First-principles data

Compound	Space group	Case	Theory	Remark	Result
wurtzite AlN with Gd on 4.17% of the cation sites	-	stress-free, one quasi-random Al46Gd2N48 cell	LDA	-	piezoelectrically stiffened longitudinal sound velocity along the c axis 10.12 km/s
InGaZnO4 in the amorphous phase	-	In atom (bonded to 5 O; to 6 O without the defect; 2.27 Å from the defect) at an O vacancy (charge 0; the missing O was bonded to 3 In and 1 Ga; nearest metals In at 1.7 Å, In at 2.2 Å, Ga at 2.2 Å, In at 2.3 Å and Ga at 3.5 Å)	HSE06 on r2SCAN geometries	such values missed their lab check, which had only other elements; a learned potential made the glass; it may ionize in a larger cell	¹¹⁵In nuclear quadrupole coupling constant (C_Q) -162 MHz
the aqueous cleavage of the Ga-O bond of Ga(OH)2(H2O)-OGa(OH)2(H2O) (a cluster model of Ga2O3) by HBr	-	3 further explicit waters, etchant at 1 mol/L, its parts already together, a path on which the metal first binds the new group	ωB97M-V/SMD//B3LYP-D4	this method missed its lab check; includes the metal's uptake of water; the metal may hold too few waters; forms with a further bridge, which can be much lower, were left out	relative electronic energy of the pre-reactive complex (separated reactants set to zero) -95.5 kJ/mol; electronic energy change from the separated reactants to the first transition state (forming the Ga-Br bond) -101.2 kJ/mol; ΔE_elec (separated reactants → INT, bond intact, new metal-bound group other than H2O) -117.4 kJ/mol; ΔE(TS2, Ga–O cleavage) relative to separated reactants -86.8 kJ/mol; electronic energy of the product complex relative to the isolated reactants -106.9 kJ/mol
orthorhombic LuPd2Si	Pnma	r2SCAN-relaxed structure, c < b < a	r2SCAN+SOC + Boltzmann transport with a constant mean free path	the same calculation in r2SCAN missed its lab check; so anisotropic that a polycrystal's value can lie far from the mean	ordinary Hall effect (OHE) coefficient in a weak a-axis magnetic field at 295 K (negative for electrons) -2.70 ×10⁻¹⁰ m³/C; weak-field ordinary Hall coefficient at 295 K with the magnetic field along the b axis -4.32 ×10⁻¹⁰ m³/C; RH (ordinary, B → 0, B ∥ c, T = 295 K, negative if electron-like) -7.29 ×10⁻¹⁰ m³/C; orientation-averaged normal Hall coefficient at 295 K (low field, negative for n-type conduction) -4.77 ×10⁻¹⁰ m³/C
O vacancy in the vicinity of the a-In3GaZn2O8/a-HfO2 interface	-	1.4 Å into the amorphous HfO2 from interface 2, total charge 0, reaction: the O vacancy + H2 → 2 H on its cations	RPBE + transition-state theory with a kT/h prefactor	one path at one site in one model; the H2 is bound to the site; not checked against measurements	common logarithm of the zero-point-corrected back-reaction rate in s⁻¹ at 125 °C -1.1; common logarithm of the zero-point-corrected back-reaction rate in s⁻¹ at 400 °C 4.8
Mo(PF3)4⁻ + PF3 channel of dissociative attachment to Mo(PF3)5 in the gas phase	-	-	ωB97M-V//ωB97X-D3(BJ)	not checked against measurements	0 K thermochemical threshold energy -0.62 eV
bare Ge(100), with buckled dimers (p(2×2))	-	reaction SiMe3(NMe2) → SiMe3* + NMe2* (dissociative adsorption), periodic surface cell, 1.28 nm²	rev-vdW-DF2//r2SCAN+rVV10	r2SCAN+rVV10 missed its lab check on barriers	transition-state energy relative to the adsorbed state 1.28 eV; relative energy of the transition state (zero = separated reactants) 0.11 eV; reverse activation barrier Ea(rev) 1.19 eV; overall reaction barrier, maximum energy rise from any state to a subsequent state 1.28 eV
freestanding (010)-oriented HfO2 thin film 8 cation layers thick, cut from the ferroelectric orthorhombic Pca2_1 phase	-	polar axis ∥ c, adsorbate-free	r2SCAN+rVV10	not checked against measurements; the k-mesh can miss a band edge	electron affinity from the bulk CBM, averaged over both surfaces 2.81 eV
the reaction Ru(EtCp)(dmpd)* + H* → Ru(EtCp)* + Hdmpd* on Ru(10-15)	-	Hdmpd: 2,4-dimethyl-1,3-pentadiene, dmpd: 2,4-dimethylpentadienyl	harmonic transition-state theory on RPBE//rev-vdW-DF2	the barrier may be far too high, as the path may not begin at the reactant's lowest pose; only an estimate, as no saddle converged	log₁₀(k1/s⁻¹), forward step, per site with θ = 1 for each adsorbed reactant, T = 200 °C -8.1; log₁₀(k1/s⁻¹), forward step, per site with θ = 1 for each adsorbed reactant, T = 300 °C -4.4; log₁₀(k1/s⁻¹), forward step, per site with θ = 1 for each adsorbed reactant, T = 400 °C -1.7; log10 kb (s⁻¹ per site, unit coverages) at 300 °C -16.9
loss of N2 from W(CO)(N2) to give W(CO) in the gas phase	-	-	CCSD(T)//ωB97X-D3(BJ)	not checked against measurements; a ground state's spin is unsure	bond dissociation energy at 0 K 0.73 eV
rock-salt ZrN	Fm-3m	r2SCAN structure	LAK	-	ρ₀λ figure of merit in the constant-mean-free-path approximation 6.70 ×10⁻¹⁶ Ω m²
reaction Rh(hfac)(CO)2(g) + 1/2 SiH4(g) → Rh(s) + 1/2 SiH3OC(CF3)(CHC(CF3)(O))(g) + 1/2 Hhfac(g) + 2 CO(g)	-	Hhfac: hexafluoroacetylacetone (enol), hfac: hexafluoroacetylacetonate	ωB97M-V with measured sublimation enthalpies	this method missed its lab check	change in enthalpy on reaction, ΔH, at 298 K -0.10 eV
the reaction CH2* → CH* + H* on Al/Ni-terminated NiAl(110)	-	-	harmonic transition-state theory on optB88-vdW//rev-vdW-DF2	the same calculation in rev-vdW-DF2 missed its lab check on barriers	log10 of the forward rate constant in s⁻¹ at 200 °C 10.1; log10 of the forward rate constant in s⁻¹ at 300 °C 10.6; log10 of the forward rate constant in s⁻¹ at 400 °C 11.0; log10 kb (s⁻¹ per site, unit coverages) at 300 °C 7.5
elemental silicon	-	complex formed by an iron interstitial defect and a hydrogen interstitial defect (Fe_{i}–H_{i}), total spin moment of 2 μB in the +1 charge state and 3 μB in the 0 charge state, with a metastable structure in the +1 charge state	DD-r2SCAN + one-dimensional multiphonon theory with HSE06 coupling	such values missed their lab check badly, and real capture can be far faster	σp (direct multiphonon, 300 K, q = 0) 4.1e-15 cm²
aqueous cleavage of the Si-H bond of Si(OSiH3)3-H (a cluster model of silicon's native oxide) by water	-	microsolvated by 3 additional waters, in pure water, associative channel	ωB97M-V/SMD//B3LYP-D4	this method missed its lab check; the change with temperature is unreliable	free energy of activation ΔG_act (80 °C, max. rise from reactants or any prior minimum) 122.8 kJ/mol; log10(k_Eyring/s⁻¹) per bond at 80 °C in pure water -5.3; free energy of activation ΔG_act (160 °C, max. rise from reactants or any prior minimum) 137.9 kJ/mol; log10(k_Eyring/s⁻¹) per bond at 160 °C in pure water -3.7
CH2OH(ads) → CH2(ads) + OH(ads) on NbSi2(10-12) with Si termination	-	-	RPBE//rev-vdW-DF2	-	energy barrier for the surface reaction from the adsorbed initial state 0.68 eV
Pt2Al	Pnma	r2SCAN structure, axes b < a < c	r²SCAN	-	G/A (ballistic) across (111) 0.474 ×10¹⁵ S/m²
hexagonal titanium	P63/mmc	interstitial hydrogen diffusion, highest saddle point along the three-dimensional migration path, H with 3 Ti in its first coordination shell	r²SCAN	-	d_min(H-Ti) 1.77 Å; H offset from the nearest ideal Ti position 1.62 Å; jump length of H 1.83 Å
FeB-type TiSi	Pnma	-	RPBE//rev-vdW-DF2	-	ΔfH at T = 298 K within the harmonic approximation -0.742 eV per atom
gaseous TaF5(OH2)	-	name: aquapentafluorotantalum	binary-encounter-Bethe (BEB) theory on Hartree-Fock orbitals with an ωB97M-V threshold	not checked against measurements; its ionization threshold is unsure; Hartree-Fock's electronic state may differ from DFT's	electron-impact total ionization cross section (TICS) at 200 eV 9.30 Å²; electron-impact total ionization cross section (TICS) at 500 eV 6.26 Å²; electron-impact total ionization cross section (TICS) at 1000 eV 4.01 Å²
bare Cu(111) versus methylated amorphous SiO2 (a model of SiOCH), with 2.8 Si-CH3 and 1.4 OH per nm²	-	initial uptake of tricarbonyl(2,3-dimethylbutadiene)ruthenium after the inhibitor butanethiol (100 Pa; a layer with a one-molecule gap in each cell wherever it stays), precursor gas at 10 Pa	transition-state theory on rev-vdW-DF2//r2SCAN+rVV10 (no better than guessing on published processes)	this method missed its lab check on sticking probabilities; first steps on ideal surfaces, not a film's selectivity; one patch of a glass that a learned potential made; the slab may have a lower form; this approach missed its lab check on selectivity; uptake on Cu(111) is rough; uptake on SiOCH may be too low	log10 of the ratio of the uptake rate on Cu(111) to that on SiOCH at 150 °C -23.5
single gas-phase pair of neutral Be and Ge atoms	-	lowest electronic state found, relative to the separated-atom limit	scalar-relativistic LDA	not checked against measurements	E_int at R = 1.4 Å 4.564 eV; E_int at R = 1.5 Å 2.139 eV; E_int at R = 1.6 Å 0.466 eV; E_int at R = 1.8 Å -1.366 eV; E_int at R = 2 Å -2.008 eV
H-covered 4H-SiC(11-20)	-	reaction H* + H* → H2(g) (recombinative desorption) at two bonded surface atoms (Si-H and C-H), periodic surface cell, 1.07 nm²	transition-state theory on rev-vdW-DF2//r2SCAN+rVV10	r2SCAN+rVV10 missed its lab check on barriers	lg(k/s⁻¹) at 1100 °C 1.6; lg(k/s⁻¹) at 1350 °C 3.5; lg(k/s⁻¹) at 1600 °C 4.9
amorphous SiO2 surface with 4.1 OH groups per nm²	-	band of the scissor of CH2 bonded to C and N (mixed with the antisymmetric deformation of CH3 bonded to N; the higher in wavenumber of 2 such; 2 modes per cell) at the reacting site after the step O-H* + Hf(NEtMe)4 → O-Hf(NEtMe)3* + HNEtMe, supercell cross-section 1.5 nm²	rev-vdW-DF2	not checked against measurements; one small patch, and a learned potential made the glass; the product may have lower forms	infrared intensity I⊥ (per cell, field perpendicular to the surface plane) 0.3 km/mol
reaction cyclo[C(CH2CH3)CH2CH2CHCH]* → EtCpH* + H* on Ni-terminated δ-Ni2Si(100) (axes b < a < c)	-	EtCpH: 1-ethylcyclopentadiene	RPBE//rev-vdW-DF2	not checked against measurements	reaction energy relative to isolated adsorbed species, without coadsorbate interactions -0.18 eV
solid Ru(C10H18N2P)2(nbd) (C10H18N2P has SMILES CC(C)(C)c1n[n-]c(C(C)(C)C)p1)	-	crystalline molecular solid, P-1, 2 formula units per primitive unit cell, crystallographic disorder removed in the model	r2SCAN-D4//rev-vdW-DF2	the same calculation in rev-vdW-DF2 missed its lab check on differences between like compounds	sublimation energy at 0 K without ZPE 133.9 kJ/mol; sublimation enthalpy at 298 K from the static energy with a −2RT correction 128.9 kJ/mol; D4 London dispersion contribution to the sublimation energy (no vibrations) 104.3 kJ/mol
ZrO2 in the monoclinic P21/c phase	-	fully relaxed cell	LDA	not checked against measurements	energy referenced to the polar Pca21 structure -39.5 meV per formula unit
Si36F8O68 model of FSG (SiOF) containing 7 atom % F	-	reaction Si-F + NH3 → Si-NH2 + HF of one molecule with one Si-F bond, at one 1.58 Å bond picked for a low transition state, with the attacked Si bonded to F at 1.58, O at 1.60, O at 1.61 and O at 1.62 Å, and the leaving F to Si at 1.58 Å, the 2nd of 2 such	r2SCAN on r2SCAN+rVV10 geometries	the same calculation in r2SCAN+rVV10 missed its lab check on reaction energies; the glass is a bond-switching model	ΔEr (free gas + empty glass → reacted glass + free gaseous byproduct, < 0 if favorable) 0.82 eV
amorphous multicomponent oxide with In, Ga and Zn cations in a mole ratio of 1:3:2	-	H atom (neighbours Zn at 1.77 Å (which has 4 O); nearest O at 2.46 and 2.54 Å) with the most spin in its sphere at interstitial H (charge 0; as H on metal; nearest metals Zn at 1.8 Å, Ga at 2.4 Å, Ga at 2.6 Å, Ga at 3.1 Å and Ga at 3.3 Å)	r²SCAN	a learned potential made the glass; this form is never the stable one in HSE06	¹H isotropic hyperfine parameter a 1084 MHz; ¹H hyperfine coupling tensor principal component (smallest in magnitude) 1080 MHz; principal hyperfine parameter Aii of ¹H (second largest in magnitude) 1084 MHz; largest-magnitude eigenvalue of the ¹H hyperfine matrix 1087 MHz
C DB with three Si nearest neighbours near the interface of SiO2/4H-SiC, polar faces	-	0.8 Å into the 4H-SiC from interface 2, the C face, (000-1), of 4H-SiC against SiO2, total charge 0, reaction: C-H + H2O → C-OH + H2	r²SCAN	one path at one site in one model; the reactants have a lower arrangement; only H's modes are counted, with one too many at the saddle; not checked against measurements	ΔZPE of the forward barrier for H -0.182 eV; ZPE correction to the forward barrier (D) -0.129 eV; zero-point vibrational energy correction to the reverse activation barrier, ordinary hydrogen (¹H) 0.108 eV; zero-point shift of the backward barrier, ²H 0.076 eV; zero-point energy of the products minus that of the reactants, with hydrogen -0.290 eV; ΔZPE of reaction for D -0.205 eV
amorphous HfO2 sandwiched between TiN(001) electrodes with 5.2 additional O atoms/nm²	-	Hf atom (bonded to 5 O at 1.99 to 2.09 Å; 3.5 Å into the amorphous HfO2 from the electrode's outer plane) in a stack	r²SCAN	one small model of the interface; the stack has a lower, rebuilt form	ground-state Bader charge of Hf 2.69 e; screening charge (electrons gained) on the core-hole atom in bands within roughly 1 eV of EF 0.21
single gas-phase pair of neutral Mg and Pt atoms	-	lowest electronic state found, positive when Pt carries the partial positive charge	scalar-relativistic r2SCAN	-	dipole moment at a separation of 0.6 Å 0.58 D; dipole moment at a separation of 0.7 Å -0.79 D; dipole moment at a separation of 0.8 Å -0.61 D; dipole moment at a separation of 0.9 Å 1.87 D; dipole moment at a separation of 1 Å 2.38 D; dipole moment at a separation of 1.1 Å -2.20 D